Task: estimate the PBEsol result for BaZnAsH in P3m1.
Answer: elastic constant C33 68.39 GPa, elastic constant C44 42.43 GPa, Poisson's ratio (Hill average) 0.215, longitudinal speed of sound in a polycrystal 4.215 km/s, transverse speed of sound in a polycrystal 2.541 km/s and elastic Debye temperature 309.0 K

Task: estimate the HSE06 result for rhombohedral Mo<sub>4</sub>Cr in #166.
Answer: density of states within about 0.2 eV of the Fermi level 0.466 states/eV per atom, shear modulus (Hill average) 136.6 GPa, Young's modulus (Hill average) 353.2 GPa, elastic constant C11 457.1 GPa, elastic constant C12 181.1 GPa and elastic constant C13 210.2 GPa